DFT results

With HSE, we obtain for RbLiWO4 (I-4) (-3.6% uniaxial strain along [001], other dimensions held) a mean distance to the nearest neighbour of 1.962 Å, a shortest distance from Rb to its first shell of neighbours of 2.961 Å and a longest distance from Rb to its first shell of neighbours of 3.482 Å.
Calculations on Na2CdSe2 (P3m1) (on the lattice of Na2CdS2) with r²SCAN yield a mean distance to the nearest neighbour of 2.699 Å and a mean distance from the Se site to its 7 nearest neighbours of 2.804 Å.
Calculations on Ga2 Se2 Te1 (R$\bar{3}$m, No. 166) (+1% biaxial strain in the (0001) plane, other dimensions held) with r2SCAN+rVV10 yield a mean distance to the nearest neighbour of 2.602 Å, a shortest distance from Te to its first shell of neighbours of 2.978 Å and a longest distance from Te to its first shell of neighbours of 2.978 Å.
With r²SCAN, we obtain for ordered In$_{0.75}$Al$_{0.25}$Sb$_{0.5}$As$_{0.5}$ (R3m, No. 160) (+2.4% biaxial strain in the (0001) plane, other dimensions held) a mean distance to the nearest neighbour of 2.679 Å, a shortest distance from Sb to its first shell of neighbours of 2.805 Å and a longest distance from Sb to its first shell of neighbours of 2.855 Å.